DFT results

Q: What does PBEsol on HSE06 geometries give for the silicon–vacancy complex (Si_In–Vac_In) in ZB indium phosphide (charge -1, spin 1/2, about C1 symmetry, nucleus: In with 4 P at 2.54 to 2.57 Å, 2.55 Å from the atom with the most spin) (remark: the isotropic part lacks core polarization)?
A: The Fermi contact hyperfine parameter a of ¹¹⁵In is -64.6 MHz and the axial hyperfine parameter b for indium-115 (with A∥ = a + 2b) is 2.96 MHz.

Task: estimate the DD-PBE0 on HSE06 geometries result for the aluminum–molybdenum complex (Al_In–Mo_In) in bixbyite indium(III) oxide (charge +1, spin 1, on the In site with 6 O at a mean 2.18 Å and the In site with 6 O at a mean 2.19 Å, about C1 symmetry, nucleus: In with 6 O at 2.13 to 2.26 Å, 3.39 Å from the atom with the most spin) (remark: rough, as it's sensitive to the k-mesh; the isotropic part lacks core polarization).
Answer: Fermi contact hyperfine parameter a of ¹¹⁵In 111 MHz and axial hyperfine parameter b for indium-115 (with A∥ = a + 2b) 2.24 MHz

Q: What does DFT-HSE06 give for the zinc–vacancy complex (Zn_Ga–Vac_O) in IGZO in #10 (Ga and Zn ordered in rows, charge 0, spin 1/2, on the O site with 2 Ga and 2 Zn at a mean 1.99 Å, about Cs symmetry, nucleus: In with 6 O at 2.16 to 2.21 Å, 4.86 Å from the atom with the most spin, mean of 2 alike) (remark: this charge is never the stable one; the isotropic part lacks core polarization)?
A: The Fermi contact hyperfine parameter a of ¹¹⁵In is 54.9 MHz and the axial hyperfine parameter b for indium-115 (with A∥ = a + 2b) is 0.84 MHz.

Q: What does DFT-HSE06 give for the indium–tellurium complex (In_Si–Te_Si) in diamond cubic silicon in #227 (charge 0, spin 1/2, about C3v symmetry, nucleus: In with 3 Si at 2.50 Å and 1 Te at 2.85 Å, part of the defect, 4.35 Å from the atom with the most spin) (remark: the cell is far too small for this state; the isotropic part lacks core polarization)?
A: The Fermi contact hyperfine parameter a of ¹¹⁵In is 38.1 MHz and the axial hyperfine parameter b for indium-115 (with A∥ = a + 2b) is 3.94 MHz.